First-principles data

| formula | symmetry | case | method | a_iso(¹⁴N) [MHz] | ¹⁴N anisotropic hyperfine constant b (A∥ = a + 2b) [MHz] | CQ(¹⁴N) [MHz] | asymmetry parameter η | site spin magnetisation (Voronoi-cell integration) [electrons] | s-orbital spin population in the atom's PAW sphere [electrons] |
|---|---|---|---|---|---|---|---|---|---|
| wurtzite AlN | - | gold at the aluminum position (AuAl), charge +2, spin 1, about C3v symmetry, nucleus: N with 3 Al at 1.89 to 1.92 Å and 1 Au at 2.09 Å, with the most spin, mean of 3 alike | hybrid DFT (HSE06) | 4.78 | 8.90 | 5.26 | 0.08 | 0.424 | 0.009 |
| wurtzite GaN | P63mc | In on Ga's site next to a vacancy of Ga, charge -1, spin 1, about Cs symmetry, nucleus: N with 3 Ga at 1.92 to 1.93 Å, with the most spin, mean of 2 alike | hybrid DFT (HSE06) | 19.1 | 19.0 | 4.03 | 0.04 | 0.835 | 0.024 |